{"formula": "Ni3InSi2", "sg": "P6/mmm", "xc": "DFT (PBEsol)", "calculated Eg [eV]": 0.00}
{"formula": "Ta4CuNi2", "sg": "Cmmm", "xc": "r2SCAN+rVV10", "calculated Eg [eV]": 0.00}
{"formula": "Au4H4Se3S", "sg": "Cm", "xc": "HSE06+D3(BJ)", "calculated Eg [eV]": 2.39}
{"formula": "PbCdSe2", "sg": "Pmc21", "xc": "r2SCAN0", "calculated Eg [eV]": 2.72}